Q: What does r2SCAN+rVV10 on rev-vdW-DF2 geometries give for an ordered monolayer of the thiol C12H23F3S (R-SH → RS* + ½ H2, R = 12,12,12-trifluorododecyl) on clean Al(111) (molecules packed at 4.15 per nm², 2 to a cell) (remark: not checked against measurements)?
A: The work function of the surface without the monolayer is 4.15 eV.

Task: estimate the rev-vdW-DF2 result for an ordered monolayer of the carboxylic acid C13H10O2 (R-COOH → RCOO* + ½ H2, R = biphenyl-4-yl) on bare Ir(111) (4.49 molecules per nm², 2 per cell) (remark: not checked against measurements).
Answer: work function of the surface without the monolayer 5.79 eV